Computed values

compound & symmetry & functional & total magnetic moment allowing for noncollinear order [μB per formula unit] \\
\hline
Mn$_5$FeAl$_2$ & No. 115 & r2SCAN+rVV10, by a search for non-collinear orders & 3.92 \\
Ni$_4$Mn$_5$F$_{18}$ & No. 150 & r2SCAN+U, by a search for non-collinear orders & 17 \\
Li$_3$Mn$_4$O$_7$ & No. 146 & r2SCAN, by a search for non-collinear orders & 0.00 \\
Fe$_2$GeO$_5$ & No. 1 & r2SCAN+U, by a search for non-collinear orders & 5.00 \\